DFT results

Formula & Space group & System & Functional & Ionization energy [eV] \\
\hline
triclinic CsHIF$_7$ & P$\bar{1}$, no. 2 & (100) slab, film thickness 10.2 Å & HSEsol+SOC & 8.56 \\